Q: What does DFT-r2SCAN give for Mn3GaH (P4mm)?
A: The enthalpy of formation is -0.2 eV/atom.

Q: What does DFT-r2SCAN give for ZnInGeN3 (P21, No. 4)?
A: The enthalpy of formation is -0.2 eV/atom.

Q: What does DFT-r2SCAN give for Al4Ge3 (Amm2, No. 38)?
A: The enthalpy of formation is 0.0 eV/atom.

Task: estimate the DFT-r2SCAN result for LaTiAg6 (Pmm2, No. 25).
Answer: enthalpy of formation -0.1 eV/atom

Q: What does DFT-HSE06 give for Cs2UO4 (caesium uranate) (I4/mmm, No. 139)?
A: The enthalpy of formation is -2.7 eV/atom.
As measured, it has a formation enthalpy of -1926.3 kJ/mol (298 K).

Q: What does HSE06+D3 give for CsTl3In4Se6 (C2/m)?
A: The enthalpy of formation is -0.7 eV/atom.

Task: estimate the DFT-r2SCAN result for Ba3Ru2P4 (Pnma, No. 62).
Answer: enthalpy of formation -0.9 eV/atom

Task: estimate the DFT-r2SCAN result for PrPtSi (P-6m2) (no spin).
Answer: enthalpy of formation -1.2 eV/atom

Task: estimate the DFT-r2SCAN result for Sr3Cu2O4 (R-3m).
Answer: enthalpy of formation -1.9 eV/atom

Q: What does DFT-r2SCAN give for Sr4Ca2Pb2NF (I4/mmm, No. 139)?
A: The enthalpy of formation is -1.3 eV/atom.

Task: estimate the r2SCAN+rVV10 result for Bi2RuO5 (Pnma, No. 62).
Answer: enthalpy of formation -1.2 eV/atom

Q: What does DFT-r2SCAN give for HoNiPb5 (P21/m, No. 11)?
A: The enthalpy of formation is -0.1 eV/atom.

Q: What does r2SCAN+rVV10 give for Bi4O2(SO4)S3 (P-1, No. 2)?
A: The enthalpy of formation is -1.1 eV/atom.

Task: estimate the r2SCAN+rVV10 result for Ge2S4F (C2221, No. 20).
Answer: enthalpy of formation -0.7 eV/atom

Task: estimate the r2SCAN+rVV10 result for ZnPtS2 (R-3, No. 148).
Answer: enthalpy of formation -0.4 eV/atom

Task: estimate the DFT-r2SCAN result for Al3Si (P21/m, No. 11) (nonmagnetic calculation).
Answer: enthalpy of formation 0.1 eV/atom

Q: What does DFT-r2SCAN give for NdRu2O5 (Pbam)?
A: The enthalpy of formation is -1.9 eV/atom.

Task: estimate the DFT-r2SCAN result for ZrCoPd2 (Pm, No. 6).
Answer: enthalpy of formation -0.6 eV/atom

Q: What does r2SCAN+rVV10 give for SrB2O3(OH)2 (P21, No. 4)?
A: The enthalpy of formation is -2.4 eV/atom.

Task: estimate the r2SCAN+rVV10 result for Ga4SnSb2Te (I-42m, No. 121).
Answer: enthalpy of formation -0.2 eV/atom

Task: estimate the r2SCAN+rVV10 result for TiSbTe4 (P4/mcc, No. 124).
Answer: enthalpy of formation -0.3 eV/atom

Q: What does r2SCAN+U give for CuFeInO4 (Cm)?
A: The enthalpy of formation is -1.5 eV/atom.

Q: What does DFT-r2SCAN give for Mn3Cu4Si (C2, No. 5)?
A: The enthalpy of formation is 0.0 eV/atom.

Q: What does r2SCAN+U+rVV10 give for Ni3SnO5 (P-1, No. 2)?
A: The enthalpy of formation is -1.4 eV/atom.

Q: What does r2SCAN+rVV10 give for NdAlBi2 (P21/c, No. 14)?
A: The enthalpy of formation is -0.6 eV/atom.

Task: estimate the DFT-r2SCAN result for SrBiMn2ScO3 (I4mm, No. 107).
Answer: enthalpy of formation -2.1 eV/atom

Q: What does r2SCAN+rVV10 give for YRuGaSb3 (P1, No. 1) (nonmagnetic calculation)?
A: The enthalpy of formation is -0.4 eV/atom.

Q: What does DFT-r2SCAN give for Ba2Fe3IrAs4 (C222, No. 21)?
A: The enthalpy of formation is -0.7 eV/atom.

Q: What does DFT-r2SCAN give for Na2Mg3F8 (C2/m, No. 12)?
A: The enthalpy of formation is -3.5 eV/atom.

Q: What does DFT-r2SCAN give for Gd2Mo3O12 (Pba2)?
A: The enthalpy of formation is -2.7 eV/atom.

Q: What does DFT-HSE06 give for CuFeO2 (copper(I) ferrite) (I41/a, No. 88)?
A: The enthalpy of formation is -1.2 eV/atom.
In experiments on CuFeO2 (α), the formation enthalpy is -513 kJ/mol (298 K).

Task: estimate the r2SCAN+U result for SrZnNiO3 (Pmmm, No. 47).
Answer: enthalpy of formation -1.9 eV/atom